Simulation summary

formula; symmetry; case; functional; remark; result
pristine (100) face of MgO; -; ordered monolayer of the carboxylic acid C5H10O2 (R-COOH → RCOO* + H*, R = butyl, H* on a surface anion), molecules packed at 3.25 per nm², 2 to a cell; rev-vdW-DF2; this kind of calculation missed its lab check; monolayer thickness (from the uncoated surface's top atom to the molecules', not counting H) 5.5 Å
reaction of AlH(CH₃)Cl with H₂ to form AlH₂Cl and CH₄ in the gas phase; -; -; ωB97M-V//ωB97X-D3(BJ); -; "reaction enthalpy at 298 K -7.7 kJ/mol; Gibbs energy of reaction at 100 °C and 1 bar -8.3 kJ/mol; Gibbs energy of reaction at 200 °C and 1 bar -8.3 kJ/mol; Gibbs energy of reaction at 300 °C and 1 bar -7.9 kJ/mol; Gibbs energy of reaction at 400 °C and 1 bar -7.3 kJ/mol"
amorphous Ga-Zn oxide (Ga:Zn = 5:1); -; "O atom (bonded to 3 Ga; 2.44 Å from the defect) at interstitial H (charge -1; as H on metal; nearest metals Ga at 1.7 Å, Ga at 1.8 Å, Ga at 2.8 Å, Ga at 3.0 Å and Ga at 3.6 Å)"; HSE06 on r2SCAN geometries; "such values missed their lab check; a learned potential made the glass; usually not the lowest form at this charge; includes a lasting rearrangement of the glass"; quadrupole coupling C_Q of ¹⁷O 5.49 MHz
mono-H-terminated Ge(111), one H per top-layer Ge; -; "etch step (*Ge)2GeI2 → the surface without it + GeI2(g) (GeI2 leaving; once the site has reacted with 1 HI), periodic surface cell, 1.25 nm² in area"; r2SCAN+rVV10; "not checked against measurements; the product is barely a minimum"; reaction energy (to the adsorbed products, before desorption) 1.50 eV
Rh deposition on Rh(111) by thermal ALD with sequential exposures to the amidinate Rh(Me-amd)(CO)₂ and to H₂O₂; -; doses: 10 Pa for 2 s then 100 Pa for 10 s, with 5 s purges, Me-amd: N,N'-dimethylacetamidinate; a mean-field microkinetic model on RPBE//rev-vdW-DF2 (worse than guessing on published processes); "this model missed its lab check; depends on steps whose barriers are unknown; the model has no sink for the precursor's carbon, so any that stays limits growth; self-limited growth, with solid C favoured; growth that counts as self-limited may still rise with the dose"; net Rh growth per cycle (200 °C) 5.8 atoms/nm²
vanadium mononitride (VN); P6̄m2; vacancy-assisted Os migration, on the N sublattice, in a pair with one N vacancy; DFT (r2SCAN); this method missed its lab check; activation energy of diffusion at a fixed vacancy concentration 1.97 eV
aqueous cleavage of the Si-O bond of Si(OH)3-OPO(OH)2 (a cluster model of phosphosilicate glass) by OH⁻ with N(CH3)4⁺; -; associative route in 1 M pre-associated etchant with 3 extra explicit solvent waters; ωB97M-V/SMD//B3LYP-D4; this method missed its lab check; "gas-phase electronic part of the Gibbs energy barrier at 25 °C 72.8 kJ/mol; continuum solvation part of the Gibbs energy barrier at 25 °C -16.0 kJ/mol; zero-point part of the Gibbs energy barrier at 25 °C -7.2 kJ/mol; thermal enthalpy part of the Gibbs energy barrier at 25 °C -2.4 kJ/mol; entropic (-TΔS) part of the Gibbs energy barrier at 25 °C 3.7 kJ/mol"
rocksalt lead(II) selenide; Fm3̄m; La incorporated on the Pb sublattice; hybrid DFT (HSE06); "a further charge may be stable; this method missed its lab check"; "highest stable charge 1 e; lowest stable charge 0.00 e"